formula & symmetry & case & functional & remark & result \\
\hline
4H-silicon carbide & No. 186 & phosphorus-fluorine pair (P_Si–F_i), 4H polytype, charge +1, spin 1/2, on the quasi-cubic site of Si, about C1 symmetry, nucleus: C with 1 P at 1.77 Å, 2 Si at 1.83 to 1.90 Å and 1 F at 2.02 Å, with the most spin & r2SCAN on HSE06 geometries & this charge is never the stable one; in a test radical the isotropic part was over 25% off the all-electron value & isotropic ¹³C hyperfine coupling constant 140 MHz; ¹³C anisotropic hyperfine parameter b (A∥ = a + 2b) 68.6 MHz \\
ZnInGaO4 & R3m & Ca on Zn's site, ordered model, neutral & r2SCAN + T-matrix & not checked against measurements; the real, disordered material conducts heat much less well & lowest-lying phonon scattering resonance frequency, phase-shift derived, sharp or broad 4.4 THz \\
protonolysis reaction SiH3Br(g) + H2(g) → SiH4(g) + HBr(g) & - & - & transition-state theory with Eckart tunneling on ωB97M-V//ωB97X-D3(BJ) & this method missed its lab check on rates & decadic logarithm of the reaction rate constant in cm³ per molecule per second at 100 °C in the high-pressure limit -42.8; decadic logarithm of the reaction rate constant in cm³ per molecule per second at 200 °C in the high-pressure limit -36.2; decadic logarithm of the reaction rate constant in cm³ per molecule per second at 300 °C in the high-pressure limit -31.8; decadic logarithm of the reaction rate constant in cm³ per molecule per second at 400 °C in the high-pressure limit -28.7 \\
SiH3CH3* → SiH2CH3* + H* on Cl-precovered, Si-terminated NiSi2(111) (9.5 Cl/nm²) & - & cell cross-section 1.15 nm^2 & rev-vdW-DF2 & the surface itself rearranges; the layer rearranges into a higher form than its reference, and a lower one may exist & length of the breaking Si-H bond in the transition state 2.04 angstrom; abs(ν_imag) at the TS, rigid slab 985 cm^-1; net charge on the adsorbate at the saddle point (Bader partitioning) -0.10 e; zero-point energy correction to the forward activation energy -0.06 eV \\
rutile titania & No. 136 & osmium atom occupying a titanium lattice site, charge 0, spin 1, about D2h symmetry, nucleus: Ti with 6 O at 1.91 to 2.00 Å, 3.59 Å from the atom with the most spin, mean of 4 alike & r2SCAN on HSE06 geometries & not checked against measurements & C_Q(⁴⁷Ti) -18.0 MHz \\
Ru(0001), with a quarter layer of O in hcp hollows (2×2) & - & Si atom (bonded to 4 I, and to O of the surface) of intact adsorbed SiI4, coverage 0.99 per nm² & r2SCAN+rVV10 & at best metastable, as a reacted form is lower & minimum bond distance r_min(Si–I) 2.52 angstrom; longest Si-I bond distance 2.70 angstrom; r(Si_ads–O_surf) 1.68 angstrom; height z (z = 0 at the top heavy atom of the adsorbate-free surface) 1.8 angstrom \\
hexagonal lanthana & - & germanium-nitrogen pair (Ge_La–N_O), charge 0, at a 4-fold site of O, C1 but nearly Cs symmetry, atom: the defect's N, with 1 Ge, 3 La and 2 O as neighbours & r²SCAN & - & Einstein frequency along the stiffest axis (all other atoms fixed) 721 cm^-1; ν̃_E (intermediate-stiffness axis, all other atoms fixed) 386 cm^-1; Einstein-oscillator wavenumber ν̃_E for one atom vibrating along its axis of smallest force constant in an otherwise rigid lattice 321 cm^-1 \\
amorphous In-Ga oxide (In:Ga = 1:1) & - & O atom (neighbours Ga at 1.84 Å (which has 4 O), Ga at 1.88 Å (3 O), In at 2.17 Å (6 O); 2.49 Å from the defect) at an O vacancy (charge 0; the missing O was bonded to 1 In and 2 Ga; nearest metals Ga at 1.5 Å, In at 1.6 Å, Ga at 2.6 Å, Ga at 3.3 Å and In at 3.4 Å), 1 eV broadening, energy scale calibrated to ZnO's measured peak & r2SCAN with half a core hole & not checked against measurements; a learned potential made the glass & O K-edge σ_abs at peak 1 of 2 0.94 Mb; maximum cross-section σ_max of O K-edge absorption peak 2 of 2 1.03 Mb \\
α-aluminum oxide & - & lanthanum-oxygen pair (La_Al–O_i), charge state 0, C1 symmetry & r²SCAN & - & O–O bond length at the defect 1.430 angstrom; net μ_spin 0 Bohr magnetons \\
Sr,Nb-codoped polar orthorhombic HfO2 (Pca2₁) with 6.25% Sr and 12.5% Nb on the cation sites & - & zero external stress, single Hf26Nb4Sr2O64 SQS cell, concerted ferroelectric switching via tetragonal geometry & HSE06 on r2SCAN+rVV10 geometries & the tetragonal structure is distorted & theoretical electronic band gap (at the transition state) 4.45 eV \\
bare β-Ga2O3(010) & - & Mo atom (bonded to 6 C, and to Ga of the surface) of intact adsorbed Mo(CO)6, coverage 0.73 per nm² & HSE06 ΔSCF on r2SCAN+rVV10 geometries & its lab check passed, but had no case like this; the surface is metastable, as it has a lower form; its calibration, in a metal, may not carry over; less sure for a transition metal in a compound & Mo 3d5/2 BE (vs. E_vac of the adsorbate-free surface, one-point calibration to experiment) 235.07 eV \\
Sc_Rh in Rh(110) (site depth 1.2 Å) & - & - & r2SCAN+rVV10 on rescaled rev-vdW-DF2 geometries & the same calculation in rev-vdW-DF2 missed its lab check on pure metals; reference state: run without spin, though it may be magnetic & solute segregation energy (zero at the corresponding site 5.2 Å deep, negative where this site is more stable) -0.39 eV \\
alpha-quartz germania & - & fluorine-yttrium pair (F_O–Y_Ge), charge -1, spin 1/2, about C1 symmetry, nucleus: O with 1 Ge at 1.69 Å and 1 Y at 2.09 Å, 3.38 Å from the atom with the most spin & r2SCAN on HSE06 geometries & this charge is never the stable one; in a test radical the isotropic part was over 25% off the all-electron value & isotropic ¹⁷O hyperfine constant A_iso -18.8 MHz; ¹⁷O anisotropic hfi parameter (A∥ − a)/2 -1.34 MHz \\
monoclinic hafnia & No. 14 & iron interstitial, total magnetization (μB): 3 for q = +1, 2 for q = 0 & HISS & such values missed their lab check & E_opt (vertical), electron photoionization to the conduction band from charge 0 2.35 eV \\
fluorinated wz-ZnO(10-10), 11.9 F/nm² & - & etch step *ZnF + *O + HF(g) + H2O(g) → *ZnF-F + *O-H + H2O(g), where F is shared with Zn and Zn (HF splitting its H-F bond over ZnF and O, with H2O as the proton's relay), site Zn initially bonded to O (1.88 Å), O (1.93 Å), O (1.99 Å) and F (2.05 Å), 1.34 nm² cell & rev-vdW-DF2//r2SCAN+rVV10 & not checked against measurements; the surface is metastable, as it has a lower form & simultaneous adsorption energy of both reactant molecules (below zero when bound) -1.30 eV; net energy change from isolated reactants to isolated products -0.72 eV; energy of reaction from infinitely separated reactants to surface-bound products prior to desorption -1.65 eV; energy required to desorb the volatile reaction product 0.92 eV \\
gaseous Ti2(dmae)4(C2H4O2)2 in the saturated vapor over solid Ti2(dmae)4(C2H4O2)2 (C2H4O2 has SMILES [O-]CC[O-]) & - & molecular crystal, sp. gr. P-1, Z(primitive) = 1 & r2SCAN-D4//rev-vdW-DF2 & the same calculation in rev-vdW-DF2 missed its lab check on differences between like compounds; melting and decomposition are ignored; this method overstates metal-organics' vapor pressures, on average over tenfold & molar fraction at a saturation vapour pressure of 1 Torr 0.13 \\
gallium(III) nitride & - & phosphorus-gallium pair (P_N–Ga_i), charge +1, C1 symmetry, local vibrational mode: the 2nd highest of 4 found about its light atoms, in a phonon gap & r²SCAN & - & proportion of the vibrational mode's kinetic energy localised on the phosphorus of the defect 0.74; fraction of the mode's kinetic energy on a Ga atom 2.28 Å from the defect's P atom 0.10; fraction of the mode's kinetic energy on a Ga atom 2.25 Å from the defect's P atom 0.09; vibration angle of the defect's P atom with respect to the c-axis 23 deg \\
F-43m BP containing 6.7×10²⁰ cm⁻³ of C_P defects (1.56% of P sites) & - & periodic dopants in charge state q = 0, undoped lattice parameters from r2SCAN, w/o SOC & HSE06 on r2SCAN geometries & not checked against measurements & hole–dopant coupling strength (RMS matrix element × cell volume, Δk = 0.60 Å⁻¹, 0.33 eV from the VBM) 16 eV Å³ \\
ZrO2(001) (monoclinic, clean surface) & - & etch step HCl(g) → Cl (on 2 Zr) + H (on 1 O), with the surface's O-Zr formed (HCl splitting its H-Cl bond, starting over Zr and O), supercell cross-section 1.07 nm² & r2SCAN+rVV10 & the surface is metastable, as it has a lower form & zero-point term in the energy of reaction, referenced to the separated reactants 0.15 eV \\
OH-terminated α-cristobalite SiO2(101) with 4.9 single Si-OH groups per nm² & - & band of the bend of OH bonded to Si (the lower in wavenumber of 2 such; 2 modes per cell) at the reacting site before the step O-Ru(C5H5)* + HCOOH → O-Ru(O2CH)* + CpH (earlier: RuCp2 binds at O-H and loses Cp as CpH), supercell cross-section 1.6 nm² & r2SCAN+rVV10 & - & weight of the assigned motion in the band 50 % \\
hexagonal Ta5N6 & No. 193 & zinc interstitial migration & optB86b-vdW on r2SCAN geometries & not checked against measurements; a lower path may be missing; may be a little too low, as the path may rely on the cell's periodic images & in-plane migration barrier, (001) plane 3.88 eV; upper bound on the migration barrier for three-dimensional diffusion 8.06 eV; solution energy at the highest saddle point, relative to bulk Zn 6.25 eV \\
bare Ta(110) & - & surface Ta atom (bonded to 10 Ta, and to Ru of the adsorbate; 0.1 Å above the adsorbate-free surface's top heavy atom; one of 2 alike) beside the adsorbed product of the step RuCp2 → Ru(C5H5)* + C5H5*, coverage 0.81 per nm² & r2SCAN ΔSCF on r2SCAN+rVV10 geometries & its lab check passed, but had no case like this; the product may have lower forms & Ta 4f7/2 BE (vs. E_F, one-point calibration to experiment) 22.19 eV; Ta 4f7/2 core-level shift with respect to the substrate line 0.63 eV; initial-state term of ΔE_B(Ta 4f7/2) relative to the substrate line 0.75 eV; screening component of the substrate-referenced tantalum 4f7/2 binding-energy shift -0.12 eV \\
nickel interstitial in amorphous ZrSiO4 & - & total cell charge 0, mean over cells of the lowest-energy site & r2SCAN+rVV10 on r2SCAN geometries & not checked against measurements; a learned potential made the glass & incorporation energy with respect to bulk Ni 1.57 eV; solution energy relative to a free nickel atom -3.28 eV \\
vacant O site near the boundary between HfO2/SiO2 and a Si0.75Ge0.25(001) layer constrained to the in-plane Si lattice constant & - & 2.6 Å into the amorphous SiO2 from interface 1, the upper (001) face of Si0.75Ge0.25 against SiO2, total charge 0, reaction: among the atoms of Si-Si + HF, a step that breaks F-H and forms Hf-O, O-Hf, Si-H and Si-F & HSE & one path at one site in one model; a more direct path may be much lower; not checked against measurements & TS energy referenced to the separated reactants, neutral site and gas-phase HF 1.26 eV \\
amorphous indium zinc oxide with an atomic In:Zn ratio of 2:1 & - & Zn atom (bonded to 5 O; 3.85 Å from the defect) at an O vacancy holding two H (charge 0; as two H on metals; the missing O was bonded to 4 In; nearest metals In at 1.9 Å, In at 2.1 Å, In at 2.4 Å, In at 2.6 Å and In at 3.4 Å) & r²SCAN & not checked against measurements; a learned potential made the glass; with the core hole its sign may differ & initial-state Zn 1s binding energy relative to the average for zinc in the defect-free film -0.15 eV; initial-state Zn 1s core-level binding energy shift relative to the same atom in the defect-free structure 0.03 eV \\
added bromine atom in amorphous W2N & - & averaged over structural models, ZPE neglected & RPBE on rescaled r2SCAN geometries & not checked against measurements; a site's energy may be too low, if the glass itself settled; the glass itself settled at a saddle, which makes this unsure; a most stable site has a host atom moved to another place, and a lower one may have been missed; an unconverged hop may be higher; leaves out a cell with no converged saddle; for H in metallic glasses such barriers are mostly above the measured ones; a learned potential made the glass & activation energy for diffusion 4.30 eV \\
surface reaction RhF6* → RhF5* + F* over MnP-structured RhSi(011), Si-terminated, axes b < a < c, with a preadsorbed Rh density of 20.2 per nm² & - & cell cross-section 1.58 nm^2 & harmonic transition-state theory on rev-vdW-DF2 & this method missed its lab check on clean surfaces' barriers; an adsorbed state may be short-lived; may be too fast, as any rise to the separated fragments isn't counted & log10 of the forward rate constant in s⁻¹ at 200 °C 9.6; log10 of the forward rate constant in s⁻¹ at 300 °C 10.1; log10 of the forward rate constant in s⁻¹ at 400 °C 10.5 \\
bare Si(100), with buckled dimers (p(2×2)) & - & band of the antisymmetric Si-C stretch of CH3 bonded to Si (mixed with the rock of CH3 bonded to Si; 2 modes per cell) at the reacting site after the step SiMe3(NMe2) → SiMe3* + NMe2*, 1.2 nm² cell & rev-vdW-DF2 & the product may have lower forms & mean length of the bonds involved in the stretch 1.886 angstrom \\
magnesia & - & fluorine-scandium pair (F_O–Sc_Mg), charge 0, spin 1, about Cs symmetry, nucleus: F with 3 Mg at 1.95 to 1.98 Å and 1 Sc at 2.34 Å, part of the defect, 2.34 Å from the atom with the most spin & r2SCAN on HSE06 geometries & the ground state is unsure; in a test radical the isotropic part was over 25% off the all-electron value & Fermi contact hyperfine constant for ¹⁹F 637 MHz; ¹⁹F dipolar hyperfine coupling T (A∥ = A_iso + 2T) 28.8 MHz \\
Ni on Se's site in free-standing monolayer 2H-WSe2 & - & - & dielectric-dependent range-separated hybrid r2SCAN & a charge is only barely stable; such values missed their lab check & transition level ε(0/+1) measured from the VBM 0.12 eV; transition level ε(0/+1) measured down from the CBM 2.45 eV; vacuum-aligned ε(+1/0) -5.64 eV \\
transition state in the aqueous oxidation of the Si-H bond of SiH2(SiH3)-H (a cluster model of silicon) by H2SO5 & - & 3 further explicit waters, etchant at 1 mol/L, its parts already together, one-step oxidation; at this point: Si-O forms, H-O forms, Si-H breaks, O-O breaks and H transfer & ωB97M-V/SMD//B3LYP-D4 & probably too high, as this functional overestimates saddles with a long O-O bond & WBI(Si–H_leaving) 0.63; central Si atomic charge (IAO) 0.46 e; IAO charge on the leaving H -0.01 e; bond order (Wiberg) of the nascent Si–O bond 0.11 \\
amorphous indium gallium oxide with an atomic In:Ga ratio of 3:1 & - & O atom (bonded to 3 In and 1 Ga; 3.61 Å from the defect) at an O vacancy (charge 0; the missing O was bonded to 3 In and 1 Ga; nearest metals In at 1.7 Å, In at 2.0 Å, Ga at 2.4 Å, In at 2.7 Å and In at 3.6 Å) & LAK on r2SCAN geometries & such values missed their lab check; a learned potential made the glass & nuclear quadrupole coupling constant C_Q of ¹⁷O -2.85 MHz \\